DFT results

1. 2H-WSSe (No. 186), 2D slab, 1 layer: vdW-DF-cx (remark: doubtful) ionization potential (IP) 5.18 eV
2. Mg2ZnO3(11-20) (No. 164), 9.0 Å film: PBE+U ionization potential (IP) 4.86 eV
3. AgInI4 (P2/m), sheet, 1 layer: PBE+D3(BJ) ionization potential (IP) 5.55 eV
4. alpha-cristobalite SiO2 (P41212), (001) surface, 10.6 Å film: PW91 ionization potential (IP) 7.91 eV; vs measured: SiO2 (amorphous): ionisation energy 9.4 eV
5. In4AlGa3Se4Te4, 2D slab: WC (remark: doubtful) ionization potential (IP) 5.06 eV
6. In12TeSe10S, 2D slab: LAK (remark: doubtful) ionization potential (IP) 6.24 eV
7. zinc-blende aluminum nitride(110), 13.9 Å film: HSE ionization potential (IP) 6.33 eV; vs measured: AlN (P63mc): ionisation energy 9.5 eV (air-exposed epitaxial film, unchanged after sputter and anneal, synchrotron ARUPS)
8. bismuth telluride (No. 166), 2D slab, 1 layer: DFT-LDA ionization potential (IP) 5.50 eV; vs measured: Bi2Te3 (R-3m): ionisation energy 5.3 eV (photoemission threshold)